First-principles data

W2C (P-31m), Sn on C's site, the lowest of the inequivalent sites by RPBE on r²SCAN geometries (remark: not checked against measurements) -> heat of solution of tin (references: bulk Sn, diamond-phase carbon) 7.38 eV
single added Ni atom in borophosphosilicate glass of composition B:P:Si = 3:2:14, q = +1 e, Fermi level in mid-gap, arithmetic mean over the global-minimum sites of the cells by DD-PBE0 on r²SCAN geometries (remark: not checked against measurements; the glass is a bond-switching model) -> formation energy with μ_Ni set to the energy of an isolated Ni atom -3.05 eV
titanium silicon carbide (Ti3SiC2) (#194), Au substitutional on C by RPBE on r²SCAN geometries (remark: not checked against measurements) -> heat of solution of gold (references: bulk Au, diamond-phase carbon) 5.42 eV
Al3Ru2 (#139), Nb substitutional on Ru, chemical potentials bounded by the elemental phases or spontaneous vacancy formation, competing compounds not considered by optB86b-vdW on r²SCAN geometries (remark: not checked against measurements) -> solution energy of Nb under Ru-rich conditions, relative to bulk Nb 1.73 eV, solution energy of Nb under Al-rich conditions, relative to bulk Nb 0.06 eV
zirconium disilicide (ZrSi2) (#63), Sb substitutional on Si, lowest of the nonequivalent sites, elemental-reference or zero-vacancy-energy bounds for the rich limits, equilibrium with other compounds disregarded by optB86b-vdW on r²SCAN geometries (remark: not checked against measurements) -> solution energy of Sb under Zr-rich conditions, relative to bulk Sb -0.13 eV, solution energy of Sb under Si-rich conditions, relative to bulk Sb 0.87 eV
platinum dialuminide (PtAl2) (#225), Y substitutional on Pt, chemical potentials bounded by the elemental phases or spontaneous vacancy formation, competing compounds not considered by optB86b-vdW on r²SCAN geometries (remark: not checked against measurements) -> solution energy of Y under Pt-rich conditions, relative to bulk Y 3.31 eV, solution energy of Y under Al-rich conditions, relative to bulk Y 0.66 eV
NiSi (Pnma), I trapped at a vacancy of Si, I next to 6 Ni and 3 Si, including the vacancy's formation, I taken from HI with release of H2, removed Si referred to the pure element by r²SCAN+rVV10 on rescaled r²SCAN geometries (remark: not checked against measurements) -> heat of solution without zero-point correction 4.05 eV, impurity solution energy after r2SCAN zero-point correction 4.07 eV
TiSi (Pnma), S trapped at a vacancy of Ti, S next to 1 Si and 4 Ti, host Si displaced off the lattice sites, including the vacancy's formation, S taken from S2 gas, removed Ti referred to the pure element by PBEsol on rescaled r²SCAN geometries (remark: not checked against measurements) -> heat of solution without zero-point correction 2.22 eV, impurity solution energy after r2SCAN zero-point correction 2.25 eV